{"compound": "Mn2GaGe", "space_group": "No. 107", "method": "DFT-r2SCAN", "volume [Å³ per atom]": 16}
{"compound": "K4ScPu3O12", "space_group": "Im-3m", "method": "DFT-r2SCAN", "volume [Å³ per atom]": 15}
{"compound": "ScCr6Si6", "space_group": "No. 191", "method": "DFT-r2SCAN", "volume [Å³ per atom]": 13}
{"compound": "Sc3TaRh12", "space_group": "No. 123", "method": "DFT-r2SCAN", "volume [Å³ per atom]": 15}